{"compound": "In2O3 in the amorphous phase", "system": "O atom (bonded to 4 In; 3.58 Å from the defect) at interstitial H (charge -1; as a hydroxyl; nearest metals In at 2.9 Å, In at 2.9 Å, In at 2.9 Å, In at 3.0 Å and In at 3.0 Å)", "method": "r²SCAN", "remark": "not checked against measurements; a learned potential made the glass; it may ionize in a larger cell; metals trap two of the electrons, and in HSE06 such forms are almost never as stable as charge +1; includes a lasting rearrangement of the glass; without the cell's charged background, about 0.2 eV higher per unit of positive charge; with the core hole its sign may differ", "initial-state O 1s binding-energy shift (relative to its element's mean in the defect-free film) [eV]": 0.40, "initial-state O 1s binding-energy shift (relative to the same atom without the defect) [eV]": 0.18}
{"compound": "rutile modification of TiO2", "system": "(001) film biaxially strained by -1%, P42/mnm structure, indexed on the parent rutile cell with a ≤ b, single domain, clamped at constant strain, 0 K", "method": "DFT-LDA", "remark": "the same calculation in r2SCAN+rVV10 missed its lab check; undoped rutile TiO2 comes out much too soft", "permittivity between fields of ±1 MV/cm (normal to the film)": 230, "polarization induced by 1 MV/cm (normal to the film) [μC/cm²]": 20.28, "energy density stored at 1 MV/cm (normal to the film) [J/cm³]": 9.55}
{"compound": "amorphous indium gallium oxide with an atomic In:Ga ratio of 3:1", "system": "O atom (bonded to 4 In; 2.89 Å from the defect) at an O vacancy holding two H (charge 0; as two H on metals; the missing O was bonded to 2 In and 2 Ga; nearest metals Ga at 2.1 Å, In at 2.1 Å, Ga at 2.2 Å, In at 2.5 Å and Ga at 3.3 Å)", "method": "HSE06 on r²SCAN geometries", "remark": "such values missed their lab check; a learned potential made the glass", "quadrupole coupling C_Q of ¹⁷O [MHz]": 1.97}
{"compound": "CuAu-ordered GaAlAs2", "system": "Fe incorporated on the Ga sublattice, alloy with an ordered atomic arrangement", "method": "DD-RSH-CAM", "remark": "less sure for a partly filled d or f shell; this method missed its lab check", "transition level above valence band (0/-1) [eV]": 0.58, "transition level below conduction band (0/-1) [eV]": 1.45}
{"compound": "hydroxylated m-HfO2(-111) with terminal and bridging OH coverages of 2.3 and 2.3 nm⁻²", "system": "Al atom (in C4H10Al; bonded to 2 C, and to 2 O of the surface) of the adsorbed product of the step O-H* + AlEt3 → O-AlEt2* + C2H6, 0.76 nm⁻² coverage", "method": "PBEsol ΔSCF on r²SCAN+rVV10 geometries", "remark": "its lab check passed, but had no case like this; its calibration, in a metal, may not carry over; the product may have lower forms", "core-level Al 2p3/2 binding energy (from the vacuum level of the adsorbate-free surface, calibrated to one measured line) [eV]": 77.65}
{"compound": "amorphous InGaZnO4 surface with an OH density of 6.9 nm⁻²", "system": "etch step HF(g) → F (on 1 Ga) + H (on 1 O) (HF splitting its H-F bond, starting over Ga and O), surface unit cell of 1.16 nm²", "method": "transition-state theory on RPBE//r²SCAN+rVV10", "remark": "not checked against measurements; one patch of a glass that a learned potential made; the surface is metastable, as it has a lower form", "log10 of the rate of crossing the barrier in s⁻¹ (from the gas at 1 Torr, per free site, 600 °C)": 2.9, "log10 of the rate constant of crossing the barrier in s⁻¹ (from the adsorbed state, 25 °C)": 5.5, "log10 of the rate constant of crossing the barrier in s⁻¹ (from the adsorbed state, 250 °C)": 8.6, "log10 of the rate constant of crossing the barrier in s⁻¹ (from the adsorbed state, 600 °C)": 10.3}
{"compound": "the reaction RhCl(PF3)2* → Rh(PF3)2* + Cl* on Rh(111) precovered with 6.4 Cl per nm²", "system": "1.57 nm² cell", "method": "rev-vdW-DF2", "Rh-Cl distance in the transition state (breaking bond) [Å]": 3.01, "magnitude of the transition state's imaginary frequency (rigid slab) [cm-1]": 36, "net Bader charge on the adsorbate in the transition state [e]": -0.24, "zero-point correction to the forward barrier [eV]": -0.02}
{"compound": "amorphous SiO2 surface with an OH density of 4.1 nm⁻²", "system": "reaction OH* + OctPO3H2 → C8H18O3P* + H2O (OctPO3H2 = octylphosphonic acid), 2.90 nm² periodic slab, gas held at 10 Pa", "method": "transition-state theory on optB88-vdW//r²SCAN+rVV10", "remark": "r2SCAN+rVV10 missed its lab check on sticking probabilities; one patch of a glass that a learned potential made; the slab has a lower form; with estimated vibrations", "log10 of the net rate per site in s⁻¹, ignoring competing reactions (150 °C)": -0.8, "log10 of the net rate per site in s⁻¹, ignoring competing reactions (250 °C)": 1.6, "log10 of the net rate per site in s⁻¹, ignoring competing reactions (350 °C)": 1.9, "log10 of the net rate per site in s⁻¹, ignoring competing reactions (450 °C)": 0.9}
{"compound": "aqueous cleavage of the In-O bond of In(OH)2(H2O)-OZn(OH)(H2O)2 (a cluster model of an oxide of In, Ga, Zn or Sn, such as IGZO or ITO) by OH⁻", "system": "hydrolytic pathway, 1 M etchant, 3 added explicit waters", "method": "B3LYP-D4/C-PCM", "remark": "this method missed its lab check; the metal has fewer neighbors than in many solids, so may react far more easily than its film; the metal may hold too few waters; ωB97M-V's barriers on metals are below measured ones; forms with a further bridge, which can be much lower, were left out", "Gibbs energy rise at 25 °C (between the two points that set ωB97M-V's barrier) [kJ/mol]": 34.7}
{"compound": "Ti(HN(CH3)2)(N(CH3)2)2CpN adsorbed on N/Ti-terminated TiN(100)", "method": "rev-vdW-DF2", "net Bader charge on the adsorbate [e]": -1.08, "work function change on adsorption (one adsorbate per 1.34 nm²) [eV]": 0.20, "highest harmonic wavenumber of the adsorbate [cm-1]": 3160}
{"compound": "bare RuAl (110) substrate", "system": "C atom (bonded to H and 2 C, and to Ru of the surface; one of 2 alike) of intact adsorbed (2,4-dimethylpentadienyl)(ethylcyclopentadienyl)ruthenium, 1.00 nm⁻² coverage", "method": "RPBE ΔSCF on r²SCAN+rVV10 geometries", "remark": "its lab check passed, but had no case like this; partly dissociated, with a bond stretched by over 18%", "core-level C 1s binding energy (from the Fermi level, calibrated to one measured line) [eV]": 284.20}
{"compound": "OH-covered wurtzite CoO(0001) (5.7 bridging OH/nm²) as a model for the native oxide on Co", "system": "reaction O-H* + Hf(NMe2)4 → O-Hf(NMe2)3* + HNMe2 (Hf(NMe2)4 = tetrakis(dimethylamido)hafnium) at a full inhibitor layer of acetylacetone (enol) (bound by Hacac + OH* → C5H7O2* + H2O; 2.8 per nm²), 1.40 nm² surface unit cell", "method": "optB88-vdW//r²SCAN+rVV10", "remark": "not checked against measurements; from a constrained structure, not a true saddle; the true top may be higher; this method nearly closes the oxide's gap", "transition-state energy (relative to the separated reactants) [eV]": 0.56, "activation barrier (from the adsorbed state) [eV]": 1.49}
{"compound": "Si0.5Ge0.5(100)-(2×1), with one H on each dimer atom", "system": "etch step (*Ge)2(*SiH)GeH + CH3(g) → (*Ge)2(*SiH)Ge• + CH4(g) (CH3• taking H), surface unit cell of 1.22 nm²", "method": "r²SCAN+rVV10", "remark": "one random arrangement of the alloy", "zero-point correction to the adsorption energy before reaction [eV]": 0.04, "zero-point correction to the reaction energy (from the separated reactants to the separated products) [eV]": 0.20}
{"compound": "clean Mo(110)", "system": "MoO2Cl2 adsorbed on a full inhibitor layer of 1,2,4-triazole (bound by triazole → C2H3N3*; 2.6 per nm²), less one molecule per cell,, 1.54 nm² surface unit cell", "method": "r²SCAN+rVV10", "remark": "not checked against measurements", "molecular adsorption energy (negative if bound) [eV]": -5.19}
{"compound": "bare W(110)", "system": "reaction [C2H5S]* + Hf(NMe2)4 → NMe2* + [C2H5S]Hf(NMe2)3 (Hf(NMe2)4 = tetrakis(dimethylamido)hafnium) at a full inhibitor layer of ethanethiol (bound by EtSH → C2H5S* + ½ H2; 6.1 per nm²), less one molecule per cell,, 1.48 nm² cell, gas at 10 Pa", "method": "transition-state theory on rev-vdW-DF2//r²SCAN+rVV10", "remark": "not checked against measurements; from a constrained structure, not a true saddle; the final products' energy is unknown; with estimated vibrations", "log10 of the net rate per site in s⁻¹, ignoring competing reactions (150 °C)": -24.4, "log10 of the net rate per site in s⁻¹, ignoring competing reactions (250 °C)": -21.0, "log10 of the net rate per site in s⁻¹, ignoring competing reactions (350 °C)": -18.7}
{"compound": "AlN (wurtzite), Sc content 33.3% of cation sites", "system": "(0001) film, biaxial strain ε = +1%, one Al32Sc16N48 quasirandom cell, no domain walls", "method": "DFT-LDA", "remark": "not checked against measurements", "piezoelectric constant e33 [C/m²]": 3.32, "piezoelectric constant e31 [C/m²]": -0.84, "piezoelectric constant e15 [C/m²]": -0.19, "piezoelectric constant e31,f of a clamped film [C/m²]": -3.74}
{"compound": "GeH(SiH3)2-GeH3 + H2O2 reaction in water (Ge-Ge bond oxidation, SiGe cluster model)", "system": "+3 explicit H2O, 1 M etchant, 1-step oxidation", "method": "LC-ωPBE-D3(BJ)/SMD//B3LYP-D4", "remark": "this method missed its lab check; the change with temperature is unreliable; B3LYP-D4 and ωB97M-V disagree, so the saddle may be misplaced; ωB97M-V's barriers for Ge and SiGe are far above those from measured etch rates", "log10 of the Eyring rate per bond in s⁻¹ (80 °C, 1 mol/L of etchant)": -20.6}
{"compound": "the gas-phase ion-pair formation e⁻ + GeF(NH2) → Ge(NH2)⁺ + F⁻ + e⁻", "method": "r²SCAN-D4//ωB97X-D3(BJ)", "remark": "not checked against measurements", "thermochemical threshold energy at 0 K [eV]": 9.18}
{"compound": "amorphous Si3N4 with 4.3 NH2 and 4.3 NH per 100 Å² of surface", "system": "reaction [C2H2N3]* + HfCp(NMe2)3 → NMe2* + [C2H2N3]Hf(C5H5)(NMe2)2 (HfCp(NMe2)3 = (cyclopentadienyl)tris(dimethylamido)hafnium) at a full inhibitor layer of 1,2,4-triazole (bound by triazole + NH2* → C2H2N3* + NH3; 3.4 per nm²), less one molecule per cell,, 1.16 nm² surface unit cell", "method": "rev-vdW-DF2//r²SCAN+rVV10", "remark": "not checked against measurements; its edge-sharing tetrahedra may be unusually reactive; one patch of a glass that a learned potential made; the slab has a lower form", "reaction energy (from the separated reactants to the adsorbed products) [eV]": -1.21, "reaction energy (from the separated reactants to the separated products) [eV]": -0.72}
{"compound": "bare MgO (100) substrate", "system": "Si atom (in H9NSi3; bonded to 2 H and N, and to O of the surface) of reacted trisilylamine (rearranged), 0.71 nm⁻² coverage", "method": "r²SCAN ΔSCF on r²SCAN+rVV10 geometries", "remark": "its lab check passed, but had no case like this; other products may be lower", "core-level Si 2p3/2 binding energy (from the vacuum level of the adsorbate-free surface, calibrated to one measured line) [eV]": 105.69}
{"compound": "removal of one chlorine atom from an isolated OsO2Cl2 molecule to leave OsO2Cl", "method": "ωB97M-V//ωB97X-D3(BJ)", "remark": "not checked against measurements", "bond dissociation energy at 0 K [eV]": 2.45}
{"compound": "second transition state in the aqueous oxidation of the Ge-Ge bond of GeF3-GeH3 (a cluster model of germanium) by H2O2", "system": "3 further explicit waters, etchant at 1 mol/L, multistep oxidation; at this point: Ge-O forms and 2 H transfers", "method": "B3LYP-D4/C-PCM", "remark": "the vibrations don't confirm a saddle", "Ge-Ge distance (bond to the leaving group) [Å]": 5.005, "magnitude of the imaginary frequency [cm-1]": 8}
{"compound": "t-phase Hf0.5Zr0.5O2 (P42/nmc) with 12.5% Er (cation-site basis) and 3.12% compensating O vacancies (O-site basis)", "system": "zero stress, one Hf14Zr14Er4O62 special quasirandom structure (SQS)", "method": "HSE", "remark": "not checked against measurements; the tetragonal cell is distorted, and is tetragonal only on average; 4f levels left out", "calculated band gap (counting any defect levels) [eV]": 5.7}
{"compound": "the gas-phase reaction InH2(OH) → InH + H2O", "method": "transition-state theory on PBE0-D3(BJ)", "remark": "not checked against measurements", "log10 of the high-pressure rate constant in s⁻¹ (200 °C)": -6.3, "log10 of the high-pressure rate constant in s⁻¹ (300 °C)": -2.8, "log10 of the high-pressure rate constant in s⁻¹ (400 °C)": -0.3}
{"compound": "isolated neutral S–W atom pair", "system": "lowest-energy spin-unrestricted solution found", "method": "scalar-relativistic LDA", "remark": "unlike r2SCAN's", "net number of unpaired spins (2 Å apart)": 2}
{"compound": "H2O adsorbed on Si(100)-(2×1), with one H on each dimer atom", "system": "coverage 0.85 per nm², intact", "method": "RPA@PBEsol//r²SCAN+rVV10", "remark": "not checked against measurements", "adsorption energy (negative if bound) [eV]": -0.14}
{"compound": "freestanding Hf0.5Zr0.5O2 membrane with (001) faces and 4 cation layers, derived from the tetragonal P42/nmc polymorph", "system": "indexed with a = 3.6 Å, b = 3.6 Å, c = 5.2 Å, alternating Hf/Zr layers, no adsorbates", "method": "r²SCAN+rVV10", "remark": "not checked against measurements; it may have no barrier to the lower form; only metastable", "mean bond length in cation layer 1 (counted from the surface, mean of both faces) [Å]": 2.046, "mean bond length in cation layer 2 (counted from the surface, mean of both faces) [Å]": 2.097}
{"compound": "aqueous-phase reaction of H3PO4 with SiH2(SiH3)2 to form P(O)(OH)2(OSiH(SiH3)2) and H2", "system": "1 M in pure H2O, no dissociation, no explicit solvent waters", "method": "ωB97M-V/C-PCM//B3LYP-D4", "remark": "checked against only a few measurements", "Gibbs energy of reaction at 25 °C [kJ/mol]": -44.3}
{"compound": "dissociation step *IrO(CH2CHCHCH2) → *IrO + *CH2CHCHCH2 on the (111) facet of Ir", "method": "RPBE//rev-vdW-DF2", "remark": "this method puts whole depositions too far uphill", "reaction energy (each species adsorbed separately) [eV]": -0.64}
{"compound": "product complex of the gas-phase ligand exchange Al(N(CH3)2)3 + Al(CH3)3 → Al(N(CH3)2)2(CH3) + Al(N(CH3)2)(CH3)2", "system": "singlet spin state", "method": "ωB97X-D3(BJ)", "Al-N distance (bond that the reaction forms) [Å]": 1.96, "Al-N Mayer bond order (bond that the reaction forms)": 0.61}
{"compound": "polar orthorhombic (Pca21) Hf0.5Zr0.5O2 with Er on 6.25% of the cation sites and compensating vacancies on 1.56% of the O sites", "system": "(111) film, 0% biaxial strain, Hf15Zr15Er2O63 SQS cell, single domain, axis 1 = long axis, axis 3 ∥ P (fluorite reference)", "method": "GGA-PBEsol", "remark": "not checked against measurements", "piezoelectric constant d33,f of a clamped film (along its normal) [pm/V]": -1.75}
{"compound": "amorphous MoO3 with 4.1 OH per nm² (a model of molybdenum's native oxide)", "system": "MoO2Cl2 adsorbed on a full inhibitor layer of 3-hexyne (bound by hexyne + H* → C6H11*; 2.7 per nm²), less one molecule per cell,, 1.46 nm² cell", "method": "transition-state theory on HSE06-D3(BJ)//r²SCAN+rVV10", "remark": "not checked against measurements; one patch of a glass that a learned potential made; with estimated vibrations", "Arrhenius activation energy of molecular desorption (400 °C) [eV]": 0.75, "log10 of the rate constant of molecular desorption in s⁻¹ (250 °C)": 10.8, "log10 of the rate constant of molecular desorption in s⁻¹ (400 °C)": 12.5}